Computed values

Within DFT (LDA), Mg$_2$AsI (R3m) (under biaxial strain of -3% in the (0001) plane) is found to have an E$_{strain}$ of 16.00 meV per atom and a mean in-plane stress σ$_∥$ (positive = tensile) of -2.946 GPa.
Pb$_4$SSe$_2$Te (R3m) (under biaxial strain of +1% in the (0001) plane) was studied in PET-OMat-S (machine-learned potential), where its E$_{strain}$ equals 1.094 meV per atom and its mean in-plane stress σ$_∥$ (positive = tensile) equals 0.562 GPa.
Within PET-OMat-S (machine-learned potential), Al$_2$AsSb (Cm) (under biaxial strain of +1.6% in the (100) plane) is found to have an E$_{strain}$ of 4.919 meV per atom and a mean in-plane stress σ$_∥$ (positive = tensile) of 1.827 GPa.
ZnHgTe$_2$ (R3m) (under biaxial strain of +1% in the (0001) plane) was studied in DFT (LDA), where its E$_{strain}$ equals 1.667 meV per atom and its mean in-plane stress σ$_∥$ (positive = tensile) equals 0.864 GPa.
Within SevenNet-l3i5+D3(BJ) (machine-learned potential), Ga$_2$SeS (P3m1) (ε = +3% along [1$\bar{1}$00], all other strain components zero) is found to have an E$_{strain}$ of 5.538 meV per atom and a longitudinal stress in uniaxial tension (+) or compression (−) of 2.505 GPa.
Within PET-OMat-S+D3(BJ) (machine-learned potential), Sn$_2$SSe$_3$ (P3m1) (under biaxial strain of +1% in the (0001) plane) is found to have an E$_{strain}$ of 1.410 meV per atom and a mean in-plane stress σ$_∥$ (positive = tensile) of 0.939 GPa.
Within PBE+D3(BJ), Mg$_2$SnGeO$_6$ (R3) (under biaxial strain of +2% in the (11$\bar{2}$0) plane, other dimensions fixed) is found to have an E$_{strain}$ of 9.325 meV per atom and a mean in-plane stress σ$_∥$ (positive = tensile) of 6.679 GPa.
Within SevenNet-0 (machine-learned potential), Ti$_2$Mo$_9$Cu (C2/m) (+2.25% shear, axes [100] and [001]) is found to have an E$_{strain}$ of 0.875 meV per atom and a σ$_{shear}$ of 0.800 GPa.
Within GFN1-xTB (tight binding), WMoS$_2$Se$_2$ (P$\bar{6}$m2) (under biaxial strain of -3% in the (0001) plane) is found to have an E$_{strain}$ of 21.13 meV per atom and a mean in-plane stress σ$_∥$ (positive = tensile) of -6.518 GPa.
Within GFN1-xTB (tight binding), SnGe (F222) (-3.6% biaxial strain in the (100) plane, other dimensions held) is found to have an E$_{strain}$ of 44.07 meV per atom and a mean in-plane stress σ$_∥$ (positive = tensile) of -10.71 GPa.
Within DFT-PBE, NiAs-type MoN (P63/mmc) (+2.25% uniaxial strain along [0001], other dimensions held) (remark: doubtful) is found to have an E$_{strain}$ of 11.25 meV per atom.
cubic BaZrO3 (Pm-3m) (+0.5% uniaxial strain along [111]) was studied in RPBE, where its E$_{strain}$ equals 0.248 meV per atom and its longitudinal stress in uniaxial tension (+) or compression (−) equals 1.039 GPa.
CdHgSTe (P3m1) (under uniaxial strain of +1% in the [0001] direction) was studied in DFT-PBE, where its E$_{strain}$ equals 0.489 meV per atom and its longitudinal stress in uniaxial tension (+) or compression (−) equals 0.562 GPa.
Within DFT (LDA), W$_3$MoS$_2$Se$_6$ (Pm) (under uniaxial strain of -1.5% in the [010] direction) is found to have an E$_{strain}$ of 2.866 meV per atom and a longitudinal stress in uniaxial tension (+) or compression (−) of -3.267 GPa.
Within MACE-MPA-0 (machine-learned potential), In$_2$GeSiO$_7$ (Cm) (under biaxial strain of +2.4% in the (001) plane) is found to have an E$_{strain}$ of 7.509 meV per atom and a mean in-plane stress σ$_∥$ (positive = tensile) of 3.854 GPa.
Within DFT-PBE, GeSi2O6 (C2) (-3% uniaxial strain along [100], other dimensions held) is found to have an E$_{strain}$ of 3.153 meV per atom and a longitudinal stress in uniaxial tension (+) or compression (−) of -2.212 GPa.
SnSi$_3$O$_8$ (Cmmm) (under uniaxial strain of +1.2% in the [100] direction) was studied in PET-MAD-S 1.6 (machine-learned potential), where its E$_{strain}$ equals 1.839 meV per atom and its longitudinal stress in uniaxial tension (+) or compression (−) equals 5.534 GPa.
K$_2$SeBr$_6$ (Fm$\bar{3}$m) (under biaxial strain of +0.5% in the (001) plane) was studied in PET-OMAD-S (machine-learned potential), where its E$_{strain}$ equals 0.078 meV per atom and its mean in-plane stress σ$_∥$ (positive = tensile) equals 0.086 GPa.
Within SevenNet-l3i5 (machine-learned potential), a freestanding sheet of TiSTe (biaxial in-plane strain ε = +1%) is found to have an E$_{strain}$ of 1.181 meV per atom and an average in-plane stress (tensile positive) of 0.493 N/m.
Within DFT-PBE, a freestanding sheet of ScGe$_2$SbS$_5$ (ε$_{xx}$ = +2%, other strain components zero, x ∥ shortest lattice vector) is found to have an E$_{strain}$ of 1.620 meV per atom and a uniaxial membrane stress (negative in compression) of 2.463 N/m.
CrNiTe2 (P-3m1) (+1.5% uniaxial strain along [11-20]) was studied in SevenNet-0 (machine-learned potential), where its E$_{strain}$ equals -0.869 meV per atom and its longitudinal stress in uniaxial tension (+) or compression (−) equals -0.412 GPa.
SeS$_2$ (C2) (under biaxial strain of +1% in the (010) plane) was studied in r2SCAN+rVV10, where its E$_{strain}$ equals 1.018 meV per atom and its mean in-plane stress σ$_∥$ (positive = tensile) equals 0.639 GPa.
Within PET-MAD-S 1.6 (machine-learned potential), IrPd$_2$NiGe$_2$ (P$\bar{4}$m2) (under uniaxial strain of -1.6% in the [001] direction) is found to have an E$_{strain}$ of 2.797 meV per atom and a longitudinal stress in uniaxial tension (+) or compression (−) of -4.014 GPa.
HfZr$_2$TiO$_8$ (I$\bar{4}$) (ε = +3% along [001], all other strain components zero) was studied in PET-OMat-S (machine-learned potential), where its E$_{strain}$ equals 7.703 meV per atom and its longitudinal stress in uniaxial tension (+) or compression (−) equals 6.827 GPa.